compound  system  theory  ECN(Ga)  average length of bonds to Ga [Å]  ECN(Li)  average length of bonds to Li [Å]  ECN(Hf)  average length of bonds to Hf [Å]
rock salt GaN with Li on 12.5% of the cation sites and Hf on 25% of the cation sites  stress-free, one quasi-random Ga30Hf12Li6N48 cell  r2SCAN+rVV10  4.7  2.055  5.3  2.239  5.8  2.181